PbCd2As2 in No. 164 by r2SCAN+rVV10 => theoretical density 7.74 g/cm3, signed distance to the hull of all other phases (positive above) -30 meV per atom, cohesive energy per atom 2.54 eV atom⁻¹, D(EF) 0.01 per eV per atom
lithium hexafluoromolybdate(IV) (Li2MoF6) in No. 14 by r2SCAN+U => theoretical density 3.73 g/cm3
Bi2MgI2 in R-3m by r2SCAN+rVV10 => theoretical density 6.19 g/cm3, cohesive energy per atom 2.64 eV atom⁻¹
Ba2AsBr in No. 166 by r2SCAN+rVV10 => theoretical density 4.69 g/cm3, signed distance to the hull of all other phases (positive above) -45 meV per atom, cohesive energy per atom 4.14 eV atom⁻¹
Pd2MgCa6Sr in No. 225 by PBEsol => theoretical density 2.68 g/cm3, D(EF) 0.67 per eV per atom
PdMgLiSb in No. 216 by r2SCAN => theoretical density 6.06 g/cm3, cohesive energy per atom 2.97 eV atom⁻¹, D(EF) 0.305 per eV per atom
vacancy-ordered double perovskite cesium tellurium bromide in No. 225 by r2SCAN+rVV10 => theoretical density 4.52 g/cm3, signed distance to the hull of all other phases (positive above) -115 meV per atom, cohesive energy per atom 2.69 eV atom⁻¹
Sn5Hf3Sr in No. 191 by r2SCAN => theoretical density 8.37 g/cm3, signed distance to the hull of all other phases (positive above) 148 meV per atom, cohesive energy per atom 4.45 eV atom⁻¹, D(EF) 0.49 per eV per atom
Ga2Zn3Ca in No. 191 by r2SCAN => theoretical density 5.75 g/cm3, signed distance to the hull of all other phases (positive above) 129 meV per atom, cohesive energy per atom 2.26 eV atom⁻¹, D(EF) 0.26 per eV per atom
VAuLi2S4 in No. 111 by r2SCAN => theoretical density 3.20 g/cm3, signed distance to the hull of all other phases (positive above) 42 meV per atom, cohesive energy per atom 3.84 eV atom⁻¹
Na2Au3Sn in R-3m by r2SCAN => theoretical density 9.79 g/cm3, signed distance to the hull of all other phases (positive above) 34 meV per atom, cohesive energy per atom 2.97 eV atom⁻¹, D(EF) 0.25 per eV per atom
Ti2Ba3O7 in No. 139 by r2SCAN => theoretical density 6.01 g/cm3, signed distance to the hull of all other phases (positive above) 7 meV per atom, cohesive energy per atom 6.28 eV atom⁻¹